| compound | theory | remark | Schottky barrier to the conduction band [eV] | Schottky barrier to the valence band [eV] |
|---|---|---|---|---|
| Fm-3m CoSi2(110) on Pnma Sb2S3(101) | r²SCAN+rVV10 with HSE06 band edges | this method failed a lab check: a barrier's change between two metals on one substrate | 1.10 | 0.68 |